Computed values

With DFT-r2SCAN, we obtain for a (112̄2)-oriented surface of TaMn₃ (P3m1) a surface formation energy of 2.29 J/m^2.
Calculations on the (101) surface of Cu2InAlTe4 (I-4) with DFT-r2SCAN yield a surface formation energy of 0.39 J/m^2.
Calculations on a (211)-oriented surface of Co₂VGe (Fm3̄m) with DFT-r2SCAN yield a surface formation energy of 2.21 J/m^2.
With DFT-r2SCAN, we obtain for a (110)-oriented surface of CuHg₂InS₄ (Pmn2₁) a surface formation energy of 0.23 J/m^2.
Calculations on a (130)-oriented surface of Ti₃CuO (Cmcm) with DFT-r2SCAN yield a surface formation energy of 1.86 J/m^2.
With DFT-r2SCAN, we obtain for a (101̄4)-oriented surface of ZrNb₂Fe₉ (R3̄m) a surface formation energy of 2.66 J/m^2.
Calculations on a (111̄)-oriented surface of MgV₄₇N₂₄ (Cm) with DFT-PBEsol yield a surface formation energy of 2.83 J/m^2.
With r2SCAN+rVV10, we obtain for a (011̄8)-oriented surface of ScSbS₃ (R3m) a surface formation energy of 0.49 J/m^2.
With DFT-r2SCAN, we obtain for the (10-11) surface of beta-Nb2N (P-31m) a surface formation energy of 2.72 J/m^2.
Calculations on the (01-15) surface of Zr2Mn3Ni (R-3m) with DFT-r2SCAN yield a surface formation energy of 2.05 J/m^2.
Calculations on a (213̄1)-oriented surface of Zr₂Nb₃Re (R3̄m) with DFT-r2SCAN yield a surface formation energy of 2.51 J/m^2.
Calculations on the (110) surface of Th3Ni3Sb4 (I-43d) (another cut, no spin) with r2SCAN+rVV10 (remark: may be polar) yield a surface formation energy of 1.72 J/m^2.
With DFT-r2SCAN, we obtain for a (101)-oriented surface of LiBiSiO₄ (Pnma) a surface formation energy of 0.70 J/m^2.
With r2SCAN+rVV10, we obtain for a (010)-oriented surface of Zn₃Sb₂ (C2/m) a surface formation energy of 0.52 J/m^2.
Calculations on the (10-12) surface of Zr2VRe3 (P63/mmc) with DFT-r2SCAN yield a surface formation energy of 3.05 J/m^2.
Calculations on a (101̄)-oriented surface of CsGaP (C2/m) with r2SCAN+rVV10 (remark: perhaps lowered by a distortion) yield a surface formation energy of 0.18 J/m^2.